Computed values

| crystal | system | method | remark | log10 of net reaction events per site per second at 150 °C, disregarding competing reactions | log10 of net reaction events per site per second at 250 °C, disregarding competing reactions | log10 of net reaction events per site per second at 350 °C, disregarding competing reactions | log10 of net reaction events per site per second at 450 °C, disregarding competing reactions |
|---|---|---|---|---|---|---|---|
| amorphous SiO2 film surface with an areal OH density of 4.1/nm² | reaction O-H* + Hf(MeCp)2Me(OMe) → O-Hf(MeCp)2(OMe)* + CH4 (Hf(MeCp)2Me(OMe) = methoxo(methyl)bis(methylcyclopentadienyl)hafnium), 1.45 nm² cell, gas at 10 Pa | transition-state theory on rev-vdW-DF2//r2SCAN+rVV10 | this method missed its lab check on sticking probabilities; a lower path may exist; one patch of a glass that a learned potential made; the reference surface relaxed to a lower form; the slab has a lower form; with estimated vibrations | 3.9 | 3.1 | 2.1 | 1.3 |